DFT results

| Formula | Symmetry | Case | Theory | Remark | Result |
|---|---|---|---|---|---|
| ZrRu2Si | Fm-3m | at 1.5 GPa | PET-MAD-S 1.6 (machine-learned potential) | - | volume 14.5 A^3/atom |
| zinc-blende BeSe | No. 216 | applied [001]–[110] shear of +1.12% | PBEsol on HSE06 bands + spin-orbit coupling | - | electron mobility averaged over all directions at 300 K 482.6 cm² V⁻¹ s⁻¹; p-type carrier mobility at 300 K (orientational average) 269.7 cm² V⁻¹ s⁻¹ |
| Ca1 Cl1 O2 Sb1 | No. 11 | under biaxial strain of +1% in the (001) plane | DFT-PBEsol | - | volume 18.9 A^3/atom |
| Ga1 Hg3 Sr1 | No. 107 | uniaxial ε_[100] = +1.5%, ε⊥ = 0 | HSEsol | - | mean density of states in a window of roughly ±0.2 eV centred on EF 0.368 states/eV per atom; E_strained − E_unstrained 1.565 meV/atom; uniaxial stress (+ tensile, − compressive) 1.249 GPa |
| CdHg2ZnTe2S2 | Amm2 | - | DFT-PBEsol | - | volume 27.9 A^3/atom |
| Pt5Al | P-62m | on the lattice of Pt5In | PET-OMat-S (machine-learned potential) | without LO-TO splitting | highest-frequency Γ mode without LO–TO splitting 146 cm^-1 |
| La2RhSe | R-3m | - | MACE-MPA-0 (machine-learned potential) | - | E_form -1.34 eV per atom |
| Ag1 Cd1 I3 | No. 12 | - | PET-OMAD-S (machine-learned potential) | - | Voigt–Reuss–Hill shear modulus 5.44 GPa; isotropic Young's modulus in the Voigt–Reuss–Hill (VRH) scheme 14.47 GPa; highest zone-center phonon frequency of the computed cell 151.2 cm^-1; Poisson's ratio νH in the Hill approximation 0.329; isotropic aggregate VP 1.920 km s⁻¹; polycrystalline transverse sound velocity 0.969 km s⁻¹ |
| Br2 Li4 O1 | No. 139 | - | PBEsol+D3 | - | volume 14.4 A^3/atom |
| Hf1 Mn4 Zr1 | No. 216 | uniaxially strained by -0.5% along [110] | DFT-PBEsol | - | lowest optical-branch frequency at the BZ center (negative for an imaginary mode) 132.2 cm^-1 |
| RhGaS | Pmn21 | +2% uniaxial strain along [010], other dimensions held | rMS-RPBEl | - | calculated E_gap 0.33 eV |
| Cd2 Mg2 S3 Se1 | No. 160 | - | DFT-PBEsol | - | C13 39.33 GPa; C33 90.01 GPa; C44 14.41 GPa; Poisson's ratio νH in the Hill approximation 0.363; isotropic aggregate VP 4.562 km s⁻¹; polycrystalline transverse sound velocity 2.112 km s⁻¹ |